Calculated properties

Compound & Symmetry & Case & Functional & λ & Electron mean free path at 300 K [nm] \\
\hline
AuLi & P213 & on the lattice of AuZn & DFT (PBEsol) & 0.426 & 8.009 \\